SOGGA gives the (110) facet of VHfTaC3 [I4mm] (4.4 Å thick) (remark: doubtful: it includes the strain energy of another functional's geometry) a surface energy per unit area of 1.95 J m-2.
DFT-HSE06 gives a neutral magnesium-on-tin antisite (Mg(Sn)) in MgZnSnO4 [Imma] (28 atoms per supercell) a calculated widest gap in the density of states around EF of 2.448 eV, a calculated highest occupied to lowest unoccupied eigenvalue gap of 0.000 eV, a M_tot per cell of 1.999 μ_B and a largest atomic spin magnetic moment of 0.423 μ_B.
DFT-HSE06 gives the (001) facet of scheelite-type GdVO4 (8.5 Å thick) a net magnetization of 1.17 Bohr magnetons per atom.
HISS predicts that a neutral niobium vacancy (V(Nb)) (next to 4 As and 2 P) in ordered Ta0.375Nb0.625As0.375P0.625 [Cm] (32 atoms per supercell) has an electronic density of states near the Fermi level (within about 0.4 eV) of 0.282 states/eV per atom.
DFT (LDA) gives a freestanding sheet of ordered Zr0.75Ti0.25S2 an ionization potential (IP) of 6.55 eV.
DFT-HSE06 predicts that a (100) surface slab of Sc2Se (≈7 Å thick, Sc → Ag substitution at the outermost Sc sites) has a calculated band-gap energy of 0.00 eV.
DFT-PBEsol gives MgLa3Al2 [P-3m1] (remark: without LO-TO splitting) a maximum zone-center phonon frequency (no LO-TO splitting) of 226 cm^-1.
SevenNet-0 (machine-learned potential) predicts that a neutral Y-on-Mg antisite (site 1 of 2) in CaMg6Y [P-6m2] (48-atom cell, from the pure elements) has a formation enthalpy of 0.24 eV.
DFT-HSE06 predicts that the (010) facet of double perovskite La2ZnRhO6 (11.3 Å thick) (remark: doubtful: this k-mesh is coarse for a metal) has an ionization potential (IP) of 6.24 eV.
DFT-HSE06 predicts that the (100) facet of Ti2PdSi2 [P4/mbm] (9.3 Å thick) (remark: doubtful: it includes the strain energy of another functional's geometry) has a surface energy per unit area of 2.24 J m-2.
BEEF-vdW gives ScAu2Si [Cmcm] an electronic density of states near the Fermi level (within about 0.2 eV) of 0.410 states/eV per atom.
WC predicts that the (010) surface of NaC [Immm] (16.2 Å film) has a calculated minimum direct band gap of 3.037 eV.
HSE06+D3(BJ) gives arsenic replacing tellurium (As(Te)) (site 2 of 2) in ordered PtS0.5SeTe0.5 [Pm] (1/4 substitution) a ΔE_sub of 0.12 eV.
DFT-PBEsol predicts that a neutral molybdenum-on-iron antisite (Mo(Fe)) (site 2 of 4) in Mo3RuFe8 [P3m1] (36 atoms per supercell) has an electronic density of states near the Fermi level (within about 0.4 eV) of 1.140 states/eV per atom, a spin polarization around the Fermi energy of 5.71 %, a M_tot per cell of 18.09 μ_B and a largest atomic spin magnetic moment of 1.078 μ_B.
HISS predicts that the (010) facet of SrLaO4 [Cm] (4.1 Å thick) (remark: doubtful: it includes the strain energy of another functional's geometry) has a surface energy per unit area of 0.74 J m-2.
TASK predicts that lead replacing silver (Pb(Ag)) (site 2 of 2) in MgAg2SnSe4 [I-4] (1/8 substitution) has a calculated widest gap in the density of states around EF of 1.184 eV and a calculated highest occupied to lowest unoccupied eigenvalue gap of 0.000 eV.